Within r2SCAN+rVV10, the etch step (*O)SiF3 + HF(g) + H2O(g) → *OH + H2O(g) + SiF4(g) (HF breaking the last Si-O back bond, with H2O as the proton's relay; once the site has reacted with 2 HF) on (101)-oriented SiO2 in the alpha-cristobalite phase with 4.9 surface F atoms per nm² (lateral cell size: 1.63 nm²) (remark: the saddle covers only a later part of the step; so low a frequency is only rough) is found to have a lower bound on the imaginary frequency of the transition state of 33 cm^-1.